First-principles data

Compound, System, Theory, Remark, Distance between the attacked P and the leaving O [Å], Distance between the attacked P and the O of the molecule [Å], O(molecule)–H(transferred) distance [Å], d(O_leaving–H_transferred) [Å]
BPSG with an atomic ratio B:P:Si = 3:2:14 (modeled as Si28B6P4O75), "reaction P-O + CH3OH → P-OCH3 + H-O of one molecule with one P-O bond, product of attack on P bonded to 4 O at one representative 1.59 Å bond, leaving O bonded to 1 P and 1 Si, 129° bond angle at that O", r2SCAN+rVV10, the glass is a bond-switching model, 3.49, 1.57, 4.69, 0.97